Calculations on F1 O1 Pu1(100) (P4/nmm) (slab thickness = 9.8 Å) with hybrid DFT (HSE06) yield a maximum local spin moment of 4.346 Bohr magnetons. Calculations on Ca2 Sr5(110) (C2/m) (slab thickness = 10.6 Å) with MGGAC yield a vacuum work function of 2.65 eV. Calculations on a Mn substitutional on Ru in Ba3 O9 Ru2 Sr1 (P3̄m1) (site fraction 1/6) with DFT (PBEsol) (remark: doubtful) yield a density of states N(E) averaged over approximately EF ± 0.4 eV of 0.332 states/eV per atom, a spin polarization near the Fermi level of 33.92 %, a total spin magnetic moment of the cell of 5.07 Bohr magnetons and a maximum local spin moment of 2.279 Bohr magnetons. Calculations on Al substituting for Ge in a sheet of GeGaSbSe (1 in 9) with DFT (PBEsol) (remark: doubtful) yield a vacuum work function of 4.92 eV. Calculations on Au1 C2 Cs1(110) (P4/mmm) (slab thickness = 13.4 Å) with hybrid DFT (HSE06) yield an electron affinity of 2.36 eV. With hybrid DFT (HSE06), we obtain for Cr1 N5 Nb4(100) (I4/m) (slab thickness = 6.9 Å) a vacuum work function of 3.01 eV. Calculations on the neutral Pd self-interstitial in Pd2 Si1 Y1 (P6₃/mmc) (32-atom supercell) with DFT (LDA) yield a density of states N(E) averaged over approximately EF ± 0.4 eV of 0.526 states/eV per atom. With AM05, we obtain for the (100) surface of Cs2RbNbOF5 (I4mm) (9.9 Å film) (remark: doubtful: it includes the strain energy of another functional's geometry) a surface energy σ of 0.29 J m⁻². With vdW-DF-cx, we obtain for In substituting for Ti in a sheet of TiPtSe4 (1 in 6) a calculated maximum gap around the Fermi energy of 0.577 eV and a calculated E_LUMO − E_HOMO of 0.000 eV. With DFT (r2SCAN), we obtain for As1 Ca3 P2 S3 Y3 (Cm) a shear sound speed (polycrystalline) of 3.672 km s⁻¹ and a Debye characteristic temperature from elastic data of 421.1 K. With DFT (PBEsol), we obtain for F1 Se1 Y1(100) (P4/nmm) (slab thickness = 11.5 Å) an electron affinity of 3.78 eV. Calculations on As1 Bi2 Te1 (R3̄m) with PET-OMat-S (machine-learned potential) yield a lowest q = 0 optical phonon frequency ν_opt (minus sign if imaginary) of 45.77 cm⁻¹. With hybrid DFT (HSE06), we obtain for the (11-20) surface of Ti4Ru (R-3m) (4.4 Å film) a calculated band gap Eg of 0.00 eV. With DFT (r2SCAN), we obtain for a Pt substitutional on Ag (14-fold site) in Ag3 La4 Pd1 (P4/mmm) (site fraction 1/12) a lattice parameter a of 3.759 Å, a c of 15.08 Å, an average of the 14 shortest interatomic distances from the doping site of 3.472 Å and a relative change in mean atomic volume of -1.114 %. With TM, we obtain for Cr1 Ir1 Ti1 Zn1 (F4̄3m) a density of states N(E) averaged over approximately EF ± 0.2 eV of 0.228 states/eV per atom, an average vF of 2.213 10⁵ m/s, a spin polarization near the Fermi level of -70.61 % and a maximum local spin moment of 2.910 Bohr magnetons. With hybrid DFT (HSE06), we obtain for a Pt substitutional on Sn in Cu2 Sn1 Te3 (Cm) (site fraction 1/5) a density of states N(E) averaged over approximately EF ± 0.4 eV of 0.229 states/eV per atom.